Simulation summary

r²SCAN run on Y6Pt13Ga4 (space group Im-3m), (211) surface plane, terminated by 2 Y over 2 Pt finished: electron work function = 3.38 eV
r²SCAN run on Ti4NiIr3 (space group I4/mmm), (101) surface plane, terminated by half a plane of Ni over Ti finished: surface energy = 2.15 J m⁻²
r²SCAN run on Sr3Mg2In (space group P-3m1), (0001) surface plane, terminated by Sr over Mg finished: electron work function = 2.43 eV
DD-RSH-CAM run on tetradymite (Bi2Te2S) (space group R-3m), H in an interstitial position finished: donor level (0/+) above Ev = 0.65 eV, donor ionization energy (0/+) = 0.00 eV
r2SCAN+rVV10 run on BaY2Te4 (space group Pnma), self-localized hole (remark: no self-trapped carrier was found) finished: polaron stabilization energy = 0.00 eV
r2SCAN with HSE06 band edges run on CaMg2N2 (space group P-3m1), native Ca interstitial (remark: further charges may be stable) finished: double donor level (+/2+) above Ev = 3.19 eV, double donor level (+/2+) below Ec = 0.06 eV, donor level (0/+) above Ev = 3.24 eV, donor ionization energy (0/+) = 0.02 eV
r²SCAN run on Ca4Fe9O17 (space group C2) finished: atomic volume = 11.6 Å³ per atom
HSE run on SbO2 (space group Pnna), (010) surface plane, terminated by half a plane of Sb over O, from the bulk band edges finished: ionization energy = 6.00 eV
HSE run on MgGa2O4 (space group P4122), Mg vacancy finished: double acceptor level (2−/−) above Ev = 1.70 eV, double acceptor level (2−/−) below Ec = 3.06 eV
r²SCAN run on Zr3Zn3N (space group Fd-3m), (111) surface plane, terminated by Zn over 3 Zr finished: electron work function = 3.64 eV
HSE run on TaSbO5 (space group C2/c), random alloy finished: theoretical band gap with SOC = 3.71 eV
r2SCAN with HSE06 band edges run on AgInW2O8 (space group P2/c), missing In atom finished: number of unpaired electrons in the -2 charge state = 1, number of unpaired electrons in the -3 charge state = 0.00
HSE run on monoclinic HfO2 (space group P21/c), Ca incorporated on the Hf sublattice paired with Li in an interstitial position (remark: at or just beyond a band edge in HSE06) finished: double acceptor level (2−/−) above Ev = 5.74 eV, double acceptor level (2−/−) below Ec = -0.05 eV
r2SCAN with HSE06 band edges run on Sc4C3 (space group I-43d), Al on C's site finished: acceptor ionization energy (−/0) = 0.11 eV, acceptor level (−/0) below Ec = 0.90 eV
r2SCAN with HSE06 band edges run on rhombohedral AlF3, Ta in an interstitial position finished: number of unpaired electrons in the -2 charge state = 1
r2SCAN+rVV10 run on W2SeS3 (space group P-6m2), neutral Se vacancy, Se-rich finished: formation enthalpy = 2.50 eV